| compound | space group | case | method | remark | result |
|---|---|---|---|---|---|
| a-InGaZnO4 functionalized with OH at 6.9 groups/nm² | - | Zr atom (in C7H12NOZr; bonded to O, N and 5 C, and to 2 O of the surface) of the adsorbed product of the step O-Zr(C5H5)(NMe2)2* + H2O → O-Zr(C5H5)(NMe2)(OH)* + HNMe2 (earlier: ZrCp(NMe2)3 binds at O-H and loses NMe2 as HNMe2), coverage 0.86 × 10¹⁴ cm⁻² | r²SCAN on r²SCAN+rVV10 geometries | one small patch, and a learned potential made the glass; the surface is metastable, as it has a lower form; the product may have lower forms | initial-state Bader charge of Zr (no core hole) 2.44 e; net Bader charge of the core-ionized zirconium atom, core-hole charge included 2.36 e; core-hole-induced increase in the adsorbate's Bader electron count (overestimates CT) 0.38 |
| hafnium diboride (HfB2) | P6/mmm | vacancy-mediated migration of zirconium, Hf-site substitutional–vacancy pair, vacancy also on the Hf site | r2SCAN meta-GGA | - | Bader charge on Zr in the most stable configuration 1.65 e; Zr magnetic moment in the lowest-energy configuration 0 Bohr magnetons; ground-state relaxation volume -1.9 Å^3; minimum Zr-B distance in the ground state 2.52 Å; minimum Zr-Hf distance in the ground state 3.14 Å |
| one zirconium atom on an unsupported 1H-phase MoTe2 monolayer with one tellurium vacancy on the upper side | - | at its adsorption site for approach from above | r²SCAN+rVV10 | - | Bader partial charge of zirconium 1.19 e; Hirshfeld magnetic moment of Zr 0.00 Bohr magnetons; net spin magnetization 0.0 Bohr magnetons; shortest Zr–Mo interatomic distance 2.72 Å |
| HZO (HfZrO4) | Pc | Ta_Hf-V_Zr complex, polar orthorhombic phase, Hf and Zr in alternate (001) planes, charge -1, atom: Zr with 6 O at 2.00 to 2.27 Å, 3.8 Å from the defect | r2SCAN meta-GGA | - | ground-state partial charge on zirconium from Bader analysis 2.63 e; change in Zr Bader charge relative to the perfect crystal -0.04 e |
| bare monoclinic ZrO2(001) | - | surface Zr atom (bonded to 6 O, and to O of the adsorbate; 1.1 Å below the adsorbate-free surface's top heavy atom) beside reacted acetylacetone (enol) (split into C5H7O2 (on Zr) and H (on O)), coverage 0.93 per nm² | r²SCAN on r²SCAN+rVV10 geometries | the surface is metastable, as it has a lower form; other products may be lower | initial-state Bader charge of Zr (no core hole) 2.63 e; net Bader charge of the core-ionized zirconium atom, core-hole charge included 2.68 e |
| Zr atom inserted into amorphous NbN | - | starting positions at the largest voids, after relaxation, mean over sites | r2SCAN meta-GGA | a learned potential made the glass | atoms-in-molecules (AIM) charge on Zr at the saddle of the easiest diffusion jump 1.90 e; Bader volume of Zr at the saddle point of the lowest-barrier hop 12.7 Å^3; local magnetic moment of Zr at the transition state of the lowest-barrier jump 0 Bohr magnetons; minimum Zr–neighbour separation at the saddle point of the most facile hop 2.11 Å |
| an extra Zr atom in amorphous Ti47N33O20 | - | relaxed from the largest voids, mean over sites | r2SCAN meta-GGA | a learned potential made the glass | atoms-in-molecules (AIM) charge on Zr at the saddle of the easiest diffusion jump 2.06 e; Bader volume of Zr at the saddle point of the lowest-barrier hop 12.9 Å^3; local magnetic moment of Zr at the transition state of the lowest-barrier jump 0 Bohr magnetons; minimum Zr–neighbour separation at the saddle point of the most facile hop 2.06 Å |
| wurtzite aluminum nitride | P6_3mc | B_Al-Zr_Al complex, charge +1, atom: Zr with 5 N at 2.03 to 2.86 Å, part of the defect | r2SCAN meta-GGA | - | ground-state partial charge on zirconium from Bader analysis 2.26 e |
| NbAl3 | I4/mmm | Zr on Al's site, the lowest of the inequivalent sites | r2SCAN meta-GGA | - | partial charge on zirconium from Bader analysis 0.93 e; Zr magnetic moment 0 Bohr magnetons; relaxation volume ΔV_rel 10.0 Å^3; d_min(Zr-Nb) 2.83 Å; d_min(Zr-Al) 2.91 Å |